Calculated properties

Formula & Case & Method & Height gain of the GeH after 144.74 fs [angstrom] & Height gain of the GeH after 182.16 fs [angstrom] \\
\hline
Si0.5Ge0.5(100), with OH on each dimer's Si and H on its Ge, on alternate sides of the row & recoil ejection of GeH from the surface, kick along the outward normal to the group GeH as a whole, which has 1 Ge-Ge and 2 Ge-Si bonds to the surface and whose Ge lies 2.12 Å below the highest atom, 1.22 nm² cell at 0 K, one trajectory after a recoil of 8.166 eV & r²SCAN molecular dynamics & 3.51 & 4.02 \\